DFT (r2SCAN) gives the (111) surface of MoN (Pm-3m) (ending in half a plane of N over Mo) a work function φ of 5.1 eV. In the lab, MoN (phase not stated) shows a work function of 5.33 eV (capacitor top electrode material). DFT (r2SCAN) predicts that B19 Mg0.5Cd0.5(101) surface (Cd-terminated, with Mg beneath) has a work function φ of 4.0 eV. DFT (r2SCAN) gives the (001) surface of CaYPt4Si4 (P4mm) (ending in half a plane of Ca over Si) a work function φ of 2.2 eV. DFT (r2SCAN) gives Y10Ga3Sb3(0001) surface (P-62m, No. 189) (Y3Sb3-terminated, with 2 Y beneath) a work function φ of 3.6 eV. r²SCAN+rVV10 gives La4B2CI5(001) surface (C2/m, No. 12) (I-terminated, with I beneath) a work function φ of 4.3 eV. DFT (r2SCAN) predicts that the (010) surface of Y2AgSe (Cmcm) (ending in Se over Y) has a work function φ of 3.0 eV. DFT (r2SCAN) gives Li2Sn5(210) surface (P4/mbm, No. 127) (Li-terminated, with LiSn beneath) a work function φ of 3.6 eV. DFT (r2SCAN) gives CrB-type tantalum monoboride(010) surface (Ta-terminated, with B beneath) a work function φ of 4.2 eV. Measurements on TaB (Cmcm) find a work function of 2.89 eV.